DFT results

r2SCAN+D3(BJ) run on ZrSnTe4 in P-3m1, +1% (0001) biaxial strain, out-of-plane dimension fixed finished: DOS within ~0.2 eV of EF = 0.237 states/eV per atom, strain energy Es = 1.804 meV per atom, average in-plane normal stress (+ tensile, − compressive) = 0.914 GPa
PW91 run on CdF2, sheet, +2% biaxial strain in its plane finished: E_vac − E_VBM = 8.75 eV
HSE06@PBE run on Hf3ZrS8 in C2/m, uniaxial [001] strain of +1% finished: calculated lowest direct bandgap = 1.783 eV
HSE06@PBE run on hexagonal La2O3 in P-3m1, -0.75% (10-10) biaxial strain finished: calculated bandgap energy = 5.68 eV [experimental value: unstrained La2O3 (P-3m1): band gap = 5.4 eV]
GGA-PBE run on PbVCSn in Pmm2, pressurized to 10 GPa finished: cell volume per atom = 19.0 Å³ per atom
GGA-PBEsol run on Ta3SbO10 in P4mm, pressurized to 9 GPa finished: volume change = -6.244 %
GGA-PBEsol run on Ga3N2As in P3m1 finished: formation energy from the elements = -0.21 eV per atom
MACE-MPA-0 (machine-learned potential) run on GeHf2O6 in C2 finished: lowest q = 0 optical phonon frequency ν_opt (minus sign if imaginary) = 91.47 cm-1